LDA gives SiGeBi2Te6 (space group P31m, #157) a G_H of 15.11 GPa, an isotropic Young's modulus in the Voigt–Reuss–Hill (VRH) scheme of 38.41 GPa, a highest Gamma-point phonon wavenumber of the calculated cell of 397.6 cm⁻¹ and a Poisson's ratio from the Hill-averaged bulk and shear moduli of 0.271.
PET-OMat-S+D3(BJ) (machine-learned potential) gives Zn2SnGeN4 (space group Pc, #7) a G_H of 79.08 GPa, an isotropic Young's modulus in the Voigt–Reuss–Hill (VRH) scheme of 202.6 GPa, a highest Gamma-point phonon wavenumber of the calculated cell of 703.2 cm⁻¹, a ΔH_mix relative to ZnGeN2 (Pna21) and ZnSnN2 (Pna21) of 3.388 meV per atom, a Poisson's ratio from the Hill-averaged bulk and shear moduli of 0.281 and a polycrystalline P-wave velocity of 6.433 km/s.
PET-OMat-S (machine-learned potential) gives CsAgRuBr5Cl (space group P1, #1) a G_H of 3.28 GPa, an isotropic Young's modulus in the Voigt–Reuss–Hill (VRH) scheme of 8.90 GPa, a highest Gamma-point phonon wavenumber of the calculated cell of 281.1 cm⁻¹, a ΔH_mix relative to CsAgRuCl6 (P312) and CsAgRuBr6 (P312) of -0.859 meV per atom, a Poisson's ratio from the Hill-averaged bulk and shear moduli of 0.355 and a polycrystalline P-wave velocity of 1.966 km/s.
MACE-MPA-0 (machine-learned potential) predicts that Na2MgCoF6 (space group R3) has a G_H of 32.10 GPa, an isotropic Young's modulus in the Voigt–Reuss–Hill (VRH) scheme of 82.84 GPa, an elastic stiffness constant C11 of 117.2 GPa, an elastic stiffness constant C12 of 49.45 GPa, an elastic stiffness constant C13 of 46.03 GPa and an elastic stiffness constant C33 of 84.06 GPa.
Stillinger-Weber (force field) gives HgZn2Te3 (space group I-4m2) a G_H of 17.69 GPa, an isotropic Young's modulus in the Voigt–Reuss–Hill (VRH) scheme of 47.30 GPa, an elastic stiffness constant C11 of 77.28 GPa, an elastic stiffness constant C12 of 31.34 GPa, an elastic stiffness constant C13 of 37.99 GPa and an elastic stiffness constant C33 of 66.23 GPa.
SevenNet-l3i5 (machine-learned potential) predicts that WSe3O12 (space group R-3, #148) has a G_H of 106.1 GPa, an isotropic Young's modulus in the Voigt–Reuss–Hill (VRH) scheme of 238.5 GPa, a highest Gamma-point phonon wavenumber of the calculated cell of 870.5 cm⁻¹, a ΔH_mix relative to WO3 (R-3c) and SeO3 (R-3c) of 14.69 meV per atom, a Poisson's ratio from the Hill-averaged bulk and shear moduli of 0.124 and a polycrystalline P-wave velocity of 6.426 km/s.
MACE-MPA-0 (machine-learned potential) gives V4Ni2P3 (space group Amm2, #38) a G_H of 94.73 GPa, an isotropic Young's modulus in the Voigt–Reuss–Hill (VRH) scheme of 243.8 GPa, a Poisson's ratio from the Hill-averaged bulk and shear moduli of 0.287, a polycrystalline P-wave velocity of 7.029 km/s, an isotropic aggregate V_S of 3.844 km/s and a θ_D from elastic constants of 558.7 K.
PET-OMat-S (machine-learned potential) gives Ag5Cu2 (space group R-3m, #166) a G_H of 25.87 GPa, an isotropic Young's modulus in the Voigt–Reuss–Hill (VRH) scheme of 71.25 GPa, an elastic stiffness constant C11 of 143.3 GPa, an elastic stiffness constant C12 of 81.56 GPa, an elastic stiffness constant C13 of 68.48 GPa and an elastic stiffness constant C33 of 147.9 GPa.
PET-MAD-S 1.6 (machine-learned potential) predicts that LaPdGeN (space group P4/nmm, #129) has a G_H of 46.61 GPa, an isotropic Young's modulus in the Voigt–Reuss–Hill (VRH) scheme of 123.3 GPa, an elastic stiffness constant C11 of 144.4 GPa, an elastic stiffness constant C12 of 88.55 GPa, an elastic stiffness constant C13 of 95.67 GPa and an elastic stiffness constant C33 of 217.8 GPa.
EAM (force field) predicts that MgPt4Pd4 (space group I4/mmm) has a G_H of 49.09 GPa, an isotropic Young's modulus in the Voigt–Reuss–Hill (VRH) scheme of 135.6 GPa, an elastic stiffness constant C11 of 246.4 GPa, an elastic stiffness constant C12 of 132.3 GPa, an elastic stiffness constant C13 of 177.4 GPa and an elastic stiffness constant C33 of 261.2 GPa.
PET-OMAD-S (machine-learned potential) predicts that NbW2Pt2Si6 (space group Cm, #8) has a G_H of 75.52 GPa, an isotropic Young's modulus in the Voigt–Reuss–Hill (VRH) scheme of 200.9 GPa, a highest Gamma-point phonon wavenumber of the calculated cell of 395.9 cm⁻¹, a Poisson's ratio from the Hill-averaged bulk and shear moduli of 0.330, a polycrystalline P-wave velocity of 5.263 km/s and an isotropic aggregate V_S of 2.651 km/s.
MACE-MPA-0 (machine-learned potential) gives Sc4O5 (space group I4/m, #87) a G_H of 72.55 GPa, an isotropic Young's modulus in the Voigt–Reuss–Hill (VRH) scheme of 181.6 GPa, an elastic stiffness constant C11 of 211.0 GPa, an elastic stiffness constant C12 of 38.22 GPa, an elastic stiffness constant C13 of 88.88 GPa and an elastic stiffness constant C33 of 271.8 GPa.